Computed values

crystal, space group, system, functional, result
Y6ZrO12, No. 148, -, r2SCAN, E_f -3.58 eV/atom
Ra2SiO4, C2/c, -, r2SCAN, bulk modulus B_0 69 GPa
Gd2MgO4, No. 194, -, r2SCAN, atomic volume 13.6 Å^3/atom
MgCoSb2, No. 62, -, r2SCAN+rVV10, atomic volume 20.2 Å^3/atom
Co2Ni, No. 63, "double counting: fixed, bands: pbesol, kelvin: 600", PBEsol+DMFT at 600 K with a fixed double counting, magnetic-ion contribution to the states at the poorer edge of the DMFT gap (0 if there is no gap or a wide band sets it) 0.00 %; DMFT lasting moment m averaged over the Co sites 0.87 Bohr magnetons
FeIrPd2, No. 139, -, r2SCAN, calculated energy band gap 0.00 eV
TiV2O4, No. 227, transition: Néel, HSE06 fit to orders, HSE06 Weiss constant from a fit to ordered spin states -1301 K
ferrous molybdate, No. 13, start: r²SCAN+U, spin-polarised G0W0@r2SCAN+U, energy of the lowest unoccupied d state above the CBM (G0W0 from r2SCAN+U) 0.00 eV
NiGe4, No. 166, -, r2SCAN, E_f -0.01 eV/atom
SrCaGe, No. 62, temperature: 300, Boltzmann equation in r2SCAN, "r2SCAN BTE lattice thermal conductivity at room temperature, averaged over x, y and z 1.81 W m⁻¹ K⁻¹; lattice thermal conductivity along the least conductive direction at room temperature (BTE, r2SCAN) 1.67 W m⁻¹ K⁻¹; anisotropy factor κ_lat(max)/κ_lat(min) at room temperature from the BTE with the r2SCAN meta-GGA 1.13; mean relative phonon linewidth at room temperature (BTE, r2SCAN) 1.55 %; wave-like tunneling fraction of the lattice thermal conductivity at room temperature from the Boltzmann transport equation with r2SCAN 7.65 %"
SrGe2O4, No. 14, -, r2SCAN, total magnetic moment per atom 0.00 μ_B/atom
CoSn2O6, No. 136, -, r2SCAN+U+rVV10, E_f -1.54 eV/atom
Hf2VRu3, P-3m1, (11-20) surface, r2SCAN, electron work function 4.28 eV
PtCd4, No. 166, NSP calculation, r2SCAN, atomic volume 23.6 Å^3/atom
CoTi2WN5, No. 156, -, r2SCAN, atomic volume 10.5 Å^3/atom
CaAgBi, No. 62, -, r2SCAN+rVV10, bulk modulus B_0 52 GPa
Mn2GeTaSe6, R-3m, -, r2SCAN+rVV10, D_calc 6.35 g/cc; E_hull (compound itself excluded from the hull) 159 meV atom⁻¹; atomisation energy per atom 4.14 eV/atom; N(E_F) 0.40 per eV per atom
NaCdBi (013), No. 62, -, r2SCAN, electron work function 3.91 eV
TaMoCo4Zn2, No. 123, -, r2SCAN, shear modulus 101 GPa; E-modulus 259 GPa
calcite-type strontium carbonate, No. 167, -, r2SCAN+U, calculated energy band gap 5.34 eV
Pt2CrO7, P21, -, r2SCAN+rVV10, total magnetic moment per atom 0.00 μ_B/atom
CuMoTe2S6, No. 6, -, r2SCAN+rVV10, total magnetic moment per atom 0.00 μ_B/atom
HfMn2C2, P-3m1, -, r2SCAN, E_f -0.36 eV/atom
Ta5Ni2C5, I4/mmm, -, r2SCAN, D_calc 13.40 g/cc; E_hull (compound itself excluded from the hull) 67 meV atom⁻¹; atomisation energy per atom 7.80 eV/atom; N(E_F) 0.49 per eV per atom